Q: What does HSE06 on r²SCAN geometries give for an O atom (bonded to 1 In and 2 Ga; 2.63 Å from the defect) at interstitial H (charge -1; as a hydroxyl; nearest metals Ga at 2.4 Å, In at 2.8 Å, In at 2.8 Å, Ga at 2.9 Å and Zn at 2.9 Å) in a-InGaZnO4 (low density, 5.53 g/cc) (remark: such values missed their lab check; a learned potential made the glass; it may ionize in a larger cell; metals trap two of the electrons, and in HSE06 such forms are almost never as stable as charge +1; includes a lasting rearrangement of the glass)?
A: The ¹⁷O QCC (C_Q) is 4.67 MHz.